First-principles data

crystal, symmetry, functional, E_f [eV per atom]
RhZrLa, "P4/nmm, No. 129", r²SCAN, -0.63
Tc3Sc3Pa, "R3m, No. 160", r²SCAN, -0.35
AgMg3Sr2, "R-3m, No. 166", r²SCAN, -0.13
AgFe(SeO3)2, Pna21, r2SCAN+U, -1.04